First-principles data

Ti-terminated rock-salt TiN(111) / C11b MoSi2(110) junction, lower crystal first, 7:3 ratio of surface cells, max. strain 0.6%, 19° between close-packed directions of adjacent crystals; r2SCAN (remark: this method missed its lab check; an idealized interface); work of adhesion (W_adh) between the lower TiN slab and the upper MoSi2 slab: 4.35 J/m²
amorphous Si3N4 with 4.3×10¹⁴ cm⁻² NH2 and 4.3×10¹⁴ cm⁻² NH, reaction SiMe3(NHSiMe3) → hmds* + H* (by N-H scission, opening one of the surface's Si-N bonds; SiMe3(NHSiMe3) = hexamethyldisilazane), lateral cell area: 1.16 nm²; ωB97M-V//r²SCAN+rVV10 (remark: r2SCAN+rVV10 missed its lab check on barriers; its edge-sharing tetrahedra may be unusually reactive; one patch of a glass that a learned potential made; the saddle covers only part of the step; the slab has a lower form); transition-state energy relative to the adsorbed state: 2.00 eV; saddle-point energy relative to the isolated reactants: 1.10 eV
wurtzite AlN co-doped with Zn (16.7% of cation sites) and Ti (16.7% of cation sites), (0001) film, equibiaxial strain -1%, one SQS realization, cell contents Al32Zn8Ti8N48; LDA (remark: the same calculation in r2SCAN+rVV10 missed its lab check); ε∞ (E ⊥ c): 5.73; ε∞,∥: 6.10
cubic boron arsenide (No. 216), C on the B site, defect charge +1, concentration 1e20 cm⁻³, carrier-phonon scattering not included; PBEsol (partly with r²SCAN force constants) + T-matrix and Boltzmann transport (remark: the same calculation in r2SCAN missed its lab check on dopants that give free carriers); phonon thermal conductivity at room temperature with mean free paths limited to 20 nm by boundary scattering: 23.6 W/m-K; phonon thermal conductivity at room temperature with mean free paths limited to 100 nm by boundary scattering: 96.8 W/m-K; phonon thermal conductivity at room temperature with mean free paths limited to 1000 nm by boundary scattering: 384 W/m-K
amorphous mixed oxide of indium, gallium and zinc in the atomic proportions 2:1:1, Ga atom (bonded to 4 O; 3.89 Å from the defect) at an O vacancy (charge 0; the missing O was bonded to 2 In, 1 Ga and 1 Zn; nearest metals Ga at 1.7 Å, In at 2.0 Å, In at 2.2 Å, Zn at 2.2 Å and Zn at 3.1 Å); LAK on r²SCAN geometries (remark: such values missed their lab check; a learned potential made the glass; it may ionize in a larger cell); quadrupole interaction constant C_Q of the ⁷¹Ga nucleus: -19.9 MHz
a-In2O3, O atom (bonded to 5 In; to 4 In without the defect; 2.76 Å from the defect) at an O vacancy holding one H (charge +1; as H on metal; the missing O was bonded to 3 In; nearest metals In at 1.9 Å, In at 2.3 Å, In at 2.4 Å, In at 3.4 Å and In at 4.0 Å); r2SCAN (remark: not checked against measurements; a learned potential made the glass; without the cell's charged background, about 0.2 eV higher per unit of positive charge; with the core hole its sign may differ); O 1s BE shift (initial state only) vs. mean O BE of the defect-free film: 0.16 eV; initial-state O 1s core-level binding energy shift relative to the same atom in the defect-free structure: 0.06 eV
SiHCl2 adsorbed on Si/Ti-terminated C54-TiSi2(131) (axes a < b < c); rev-vdW-DF2 (remark: this method missed its lab check; some starts fell apart, so it may be short-lived); E_f [HCl(g)/SiH4(g)/H2(g) reference]: -3.55 eV
amorphous SiO2 with 4.1 OH per nm², reaction Mo(CO)6 → Mo(CO)5* + CO at a full inhibitor layer of butanoic acid (bound by nPrCOOH + OH* → C4H7O2* + H2O; 3.4 per nm²), 1.45 nm² cell; ωB97M-V//r²SCAN+rVV10 (remark: not checked against measurements; one patch of a glass that a learned potential made; the slab has a lower form); saddle-point energy relative to the isolated reactants: 0.73 eV; transition-state energy relative to the adsorbed state: 1.32 eV; transition-state energy difference between the inhibited and uninhibited surfaces (inhibited − uninhibited, each at its best site): 0.51 eV; ΔEr for forming the adsorbed products from the non-interacting reactants: 0.23 eV; reaction energy between isolated reactants and isolated products: 0.54 eV
bare Mo(110) vs. a-SiO2 (4.1 OH/nm²), initial uptake of bis(2,4-dimethylpentadienyl)ruthenium with no inhibitor, precursor pressure of 10 Pa; transition-state theory on optB88-vdW//r²SCAN+rVV10 (no better than guessing on published processes) (remark: r2SCAN+rVV10 missed its lab check on sticking probabilities; first steps on ideal surfaces, not a film's selectivity; one patch of a glass that a learned potential made; the limits are for a further step that takes 1 s or no time; the slab has a lower form; this approach missed its lab check on selectivity; uptake on Mo(110) may be too high; uptake on SiO2 is rough); minimum log10 ratio of the uptake rate on Mo(110) to that on SiO2 at 150 °C: 0.0; upper bound on log10 of the uptake-rate ratio, Mo(110) to SiO2, at 150 °C: 6.0
interstitial H in amorphous In-Ga-Zn oxide (In:Ga:Zn = 1:3:6); HSE06 (relaxed in HSE06) (remark: a learned potential made the glass; not checked against measurements); σ(Em,min) over sites, proton hop to another O, q = +1: 0.22 eV
amorphous mixed oxide of indium, gallium and zinc in the atomic proportions 2:2:1, Ga atom (bonded to 4 O at 1.84 to 1.85 Å), melt-quench model no. 4, without defects; r²SCAN with semicore states (remark: such values missed their lab check; a learned potential made the glass); quadrupole interaction constant C_Q of the ⁷¹Ga nucleus: -14.0 MHz
transition-state structure for O diffusing into the Ru(10-10) slab, 1.4 × 10¹⁴ O atoms/cm², between the preferred adsorption site and the preferred site up to 2.15 Å below the surface; rev-vdW-DF2; lower of the two O vibrational frequencies perpendicular to the path (host atoms fixed): 547 1/cm; vibrational wavenumber of O in the frozen host (upper of two modes normal to the path): 668 1/cm
a 5-layer stack of WS2 in AbA BcB CaC BcB AbA stacking, sites lettered from the bottom, anions in capitals; r²SCAN+rVV10 (remark: not checked against measurements); mean electrostatic potential at the atomic positions in layer 5 referenced to that in layer 4 (bottom layer counted first): 46.3 mV; interlayer charge transfer (electrons moving from layer 4 up to layer 5): -1.63 ×10¹² cm⁻²
Cl substituting for Si at the coincidence interface of Si-terminated NiSi2(111) with Ti-terminated TiN(111), one solute atom per 0.88 nm², matched at 7:12 surface cells, rotated by 10.9°, TiN strained by -2.8% and -2.8%; r2SCAN (remark: not checked against measurements; an idealized interface, with no sites tried inside the TiN); solute segregation energy to the energetically preferred site from a substitutional site in bulk NiSi2 (negative if bound): -1.53 eV
amorphous InGaZnO4 of low density (5.24 g/cm³), Ga atom (with a share of the trapped electrons; neighbours O at 1.84, 1.88 and 1.89 Å; nearest metal Zn at 2.56 Å; 1.67 Å from the defect) at an O vacancy holding one H (charge -1; as H on metal; the missing O was bonded to 1 Ga and 2 Zn; nearest metals Zn at 1.3 Å, Zn at 1.6 Å, Ga at 1.7 Å, In at 3.1 Å and Zn at 3.5 Å); r2SCAN (remark: a learned potential made the glass; metals trap two of the electrons, and in HSE06 such forms are almost never as stable as charge +1); ns(defect) − ns(no defect) within the same atom's sphere: 0.06
aluminum (No. 225), N_i-S_Al defect pair (S off-center), 108-site supercell, N–S distance 4.54 Å, no shared host neighbors, N coordinated by 4 Al and S by 3 Al; RPBE on rescaled r²SCAN geometries (remark: not checked against measurements; takes r2SCAN's k-mesh correction, which is too large for this functional; may include binding to the vacancy beside S; may not be converged with the k-mesh); Eb (positive if bound): 0.094 eV
gaseous V(OMe)4, name: tetramethoxovanadium; binary-encounter-Bethe (BEB) theory on Hartree-Fock orbitals with an ωB97M-V threshold (remark: not checked against measurements; Hartree-Fock's electronic state may differ from DFT's); maximum total electron-impact ionization cross section: 20.2 Å²; energy of the electron-impact ionisation cross-section maximum: 88 eV
NiAs-type AuSn; RPBE + Boltzmann transport (remark: the same calculation in r2SCAN missed its lab check); ρph along the a axis at 673 K: 27.5 μΩ-cm; electron-phonon resistivity at 673 K along [001]: 39.5 μΩ-cm; average electrical resistivity over crystal directions at 673 K, phonon scattering only: 30.6 μΩ-cm
loss of O⁻ from TaOF on gas-phase electron attachment to leave neutral TaF; CCSD(T)//ωB97X-D3(BJ) (remark: not checked against measurements; spin-contaminated); 0 K thermochemical threshold energy: 6.43 eV
gaseous Ru(EtCp)Me(CO), name: carbonyl(ethylcyclopentadienyl)(methyl)ruthenium; ωB97M-V without VV10//ωB97X-D3(BJ); μ: 2.70 D
gaseous ZrCl4(AsH3)⁺, doublet, cation of: (arsine)tetrachlorozirconium; ωB97X-D3(BJ); shortest Zr–Cl bond length (central atom to ligand): 2.277 angstrom; longest Zr–Cl distance from the central atom to a ligand: 2.332 angstrom; Zr–As interatomic distance: 3.174 angstrom; smallest arsenic–zirconium–chlorine angle: 66 deg; largest As–Zr–Cl bond angle: 179 deg; narrowest Cl–Zr–Cl angle: 104 deg
vacuum-separated ZrO2 (111) slab containing 10 cation planes and constructed from the non-centrosymmetric orthorhombic structure (space group Pca2_1), polar direction c, 46 Å² surface cell with 1 H⁺ attached to the negative face and 1 OH⁻ to the positive face; r²SCAN+rVV10 (remark: not checked against measurements); cation interlayer relaxation Δd_1,2 vs. bulk (counted from the P+ surface): 0.3 %; cation interlayer relaxation Δd_2,3 vs. bulk (counted from the P+ surface): -0.3 %; cation interlayer relaxation Δd_3,4 vs. bulk (counted from the P+ surface): -0.1 %; cation interlayer relaxation Δd_4,5 vs. bulk (counted from the P+ surface): -0.1 %; cation interlayer relaxation Δd_5,6 vs. bulk (counted from the P+ surface): -0.1 %; cation interlayer relaxation Δd_6,7 vs. bulk (counted from the P+ surface): -0.1 %
amorphous indium zinc oxide with an atomic In:Zn ratio of 1:1, Zn atom (bonded to 4 O; 2.13 Å from the defect) at an O vacancy holding one H (charge -1; as H on metal; the missing O was bonded to 2 In and 1 Zn; nearest metals In at 1.9 Å, Zn at 2.1 Å, In at 2.2 Å, In at 3.2 Å and Zn at 3.6 Å); LAK on r²SCAN geometries (remark: such values missed their lab check; a learned potential made the glass; the structure isn't a minimum in HSE06; it may ionize in a larger cell; metals trap two of the electrons, and in HSE06 such forms are almost never as stable as charge +1); zinc-67 quadrupolar coupling C_Q: 17.6 MHz
an isolated pair of neutral Ag and Ba atoms, lowest electronic state found, relative to the separate atoms; scalar-relativistic Hartree-Fock (remark: not checked against measurements); energy relative to the separated atoms at R = 0.35 Å: 9502.7 eV; energy relative to the separated atoms at R = 0.4 Å: 6629.8 eV; energy relative to the separated atoms at R = 0.45 Å: 4797.5 eV; energy relative to the separated atoms at R = 0.5 Å: 3546.9 eV; energy relative to the separated atoms at R = 0.6 Å: 1995.8 eV; energy relative to the separated atoms at R = 0.7 Å: 1168.6 eV
gaseous Pd(nacnac)2, nacnac: N,N'-dimethyl-2,4-pentanediiminato; PBE0-D3(BJ); electric dipole moment: 0.00 D; HOMO level: -4.60 eV; calculated HOMO-LUMO separation: 3.95 eV; zero-point correction: 1026.9 kJ/mol; standard molar entropy S°_m(298 K): 623 J/(mol K); harmonic ν̃ of the most intense IR band: 1547 1/cm
gaseous Sb(OEt)3; PBE0-D3(BJ); shortest Sb-O distance, centre to ligand: 1.936 angstrom; maximum centre–ligand Sb–O bond distance: 1.960 angstrom; IAO charge on the central Sb: 1.45 e; Bader charge of the central Sb atom: 1.91 e
bare Mo(110) vs. β-Si3N4(0001), σ(OH) = 6.0 nm⁻², σ(NH) = 6.0 nm⁻², initial uptake of MoO2Cl2 after the inhibitor (dimethylamino)trimethylsilane (100 Pa; a layer with a one-molecule gap in each cell wherever it stays), precursor pressure of 10 Pa; transition-state theory on r²SCAN+rVV10 (no better than guessing on published processes) (remark: this method missed its lab check on sticking probabilities; first steps on ideal surfaces, not a film's selectivity; the slab has a lower form; this approach missed its lab check on selectivity; uptake on Mo(110) may be too high; uptake on hydroxylated Si3N4 may be too high); base-10 logarithm of the Mo(110)-to-hydroxylated-Si3N4 uptake rate ratio at 250 °C: 3.4; base-10 logarithm of the Mo(110)-to-hydroxylated-Si3N4 uptake rate ratio at 400 °C: 3.6; base-10 logarithm of the Mo(110)-to-hydroxylated-Si3N4 uptake rate ratio at 550 °C: 3.6
atomistic model 4 of SiO2 on the (001) surface of silicon, O atom (bonded to 1 H at 0.96 Å and 1 Si at 1.60 Å with an angle of 121°; 7.5 Å into the amorphous SiO2 from the interface) in a stack; PBEsol ΔSCF on HSE06 geometries (remark: atoms' shifts narrowly missed their lab check; one small model of the interface); O 1s core-electron binding energy shift (ΔCEBE), with the a-SiO2 interior average set to zero: -0.01 eV; initial-state O 1s CLS (vs. a-SiO2 interior average): -0.43 eV; electronic relaxation contribution to the O 1s BE shift from the average over interior oxygen atoms of the amorphous SiO2: 0.42 eV
the reaction Rh(C2H5)(PF3)2* → Rh(C2H4)(PF3)2* + H* on Al/Rh-terminated RhAl(110); r²SCAN+rVV10//rev-vdW-DF2 (remark: this method puts whole depositions too far uphill); reaction energy relative to isolated adsorbed species, without coadsorbate interactions: -0.39 eV
single adatom of Ru on Cu(100) with one quarter of its top-layer sites taken by Cr; transition-state theory on PBEsol (remark: not checked against measurements; a lower route may have been missed; a lower site may have been missed; functionals disagree on its spin; the added element's arrangement is assumed); single-path hopping rate in the most favorable direction at 25 °C: 3.9e-11 s⁻¹; single-path hopping rate in the most favorable direction at 100 °C: 1.7e-06 s⁻¹; single-path hopping rate in the most favorable direction at 250 °C: 0.32 s⁻¹; single-path hopping rate in the most favorable direction at 400 °C: 270 s⁻¹
gas-phase electron-impact dissociative ionization CF3O + e⁻ → O⁺ + CF3 + 2e⁻, parent molecule: trifluoromethoxy radical; CCSD(T)//ωB97X-D3(BJ) (remark: not checked against measurements); 0 K thermochemical threshold energy: 17.65 eV
H/ZrSi2(021) adatom layer (Si-terminated substrate, axes c < a < b), simulation cell of 0.92 nm² in the surface plane; harmonic free energies on rev-vdW-DF2 (remark: not checked against measurements; rough, and ignores reactions); coverage in equilibrium with 10 Pa of H2 at 200 °C: 1.1 per nm²; coverage in equilibrium with 10 Pa of H2 at 300 °C: 0.0 per nm²; coverage in equilibrium with 10 Pa of H2 at 400 °C: 0.0 per nm²